Al8Co3BeO16 (P6_3mc) was studied in r2SCAN+U, where its density equals 4.23 g/cm³ and its energy above competing phases equals 8 meV/atom.
In4Cd7Ag4LiSe15I (P1) was studied in HSEsol, where its theoretical band gap equals 1.31 eV.
The (0 0 1) face of Hg3Ba5O (P4/mmm) was studied in r2SCAN (remark: on the second side of (001), next to Ba), where its barrier to splitting adsorbed NH3 in r2SCAN equals 1.01 eV, its barrier to splitting gaseous NH3 in r2SCAN equals 0.49 eV and its transition-state energy for splitting NH3 in r2SCAN equals 0.49 eV.
Mn3As4 (C2/m) was studied in r2SCAN, where its largest atomic moment equals 3.34 μB, its magnetisation equals 0.85 T, its size of the spin polarisation at Fermi level equals 55 % and its lead of parallel spins over the best other order equals 29 meV per magnetic atom.